{"formula": "NaCrS₂", "sg": "R3̄m, rhombohedral", "case": "Cl at the S position, under -3% of biaxial strain in the (0001) plane, 1 in 14", "xc": "PET-OMat-S (machine-learned potential)", "substitution energy [eV]": -0.27}
{"formula": "(001) B11 TiCu surface", "case": "5.8 Å film", "xc": "PBEsol", "work function [eV]": 4.24}